According to GLLB-SC, Al8C2S7O [Cm] (-0.75% biaxial strain parallel to (010)) has a theoretical direct band gap of 4.034 eV.